crystal, space group, system, functional, Seebeck coefficient at room temperature and a carrier concentration of 1e+18 cm⁻³ [μV K⁻¹], Seebeck coefficient at room temperature and a carrier concentration of 1e+19 cm⁻³ [μV K⁻¹], Seebeck coefficient at room temperature and a carrier concentration of 1e+20 cm⁻³ [μV K⁻¹], Seebeck coefficient at room temperature and a carrier concentration of 1e+21 cm⁻³ [μV K⁻¹]
Cu2SiO3, Cmc21, holes, r2SCAN with spin–orbit coupling, 636, 439, 251, 122